[PBE+D3(BJ)] ordered NbS1.5Se0.5 (P-6m2, hexagonal), P3m1 ordered phase, 15% dissimilar pairs: ρ = 5.173 g/cm³, average distance from each atom to its closest neighbor = 2.498 angstrom, a = 3.330 angstrom, cell parameter along the c axis = 24.13 angstrom